At the LAK ΔSCF on r2SCAN geometries level, the nearest metal to an H on metal at an O vacancy holding one H (charge -1; with two electrons trapped on metals) in amorphous phase of In-Ga-Zn-O with 1:2:1 cation stoichiometry (remark: not checked against measurements; a learned potential made the glass; some sites may ionize in a larger cell; some sites include a lasting rearrangement of the glass; most sites are probably less stable than at charge +1) shows a Zn 2p ΔBE spread (1σ over the 9 selected sites that are Zn) of 0.25 eV.